{"compound": "rhombohedral ZnInGaO4", "space_group": "R3m, rhombohedral", "system": "substitutional vanadium impurity at the zinc site, ordered model, charge +3, no free-carrier scattering, 1e20 defects/cm³", "method": "HSE06 (partly with r2SCAN force constants) + T-matrix and Boltzmann transport", "remark": "the same calculation in r2SCAN missed its lab check on dopants that give free carriers; the defect's scattering is probably a little low; the real, disordered material conducts heat much less well", "average phonon-defect relaxation rate 1/τ at 0.5 THz, force-constant change only [ns⁻¹]": 0.070, "average phonon-defect relaxation rate 1/τ at 1 THz, force-constant change only [ns⁻¹]": 1.6}